| crystal | symmetry | functional | volume [Å^3/atom] |
|---|---|---|---|
| Fe<sub>11</sub>CaO<sub>16</sub> | No. 1 | r2SCAN+U | 11.1 |